Calculated properties

monoclinic (P21/c) ZrO$_2$ where Y occupies 3.12% of the cation sites and F occupies 1.56% of the anion sites, stress-free, Zr$_{31}$YO$_{63}$F SQS supercell, one configuration / r2SCAN+rVV10 / effective CN of Y 6.9 / mean bond length at Y sites 2.244 Å / effective CN of Zr 6.7 / mean bond length at Zr sites 2.143 Å / effective CN of O 3.4 / mean bond length at O sites 2.145 Å
Ca$_3$Sn$_2$O$_7$ in the Ruddlesden-Popper structure, orthorhombic Cmc2_1, stress-free, axes of the undistorted Ruddlesden-Popper cell, a ≤ b / DFT (PBEsol) (remark: not checked against measurements) / average M–X–M angle between connected octahedra 145.7 deg / largest deviation of α, β or γ from 90° 1.8 deg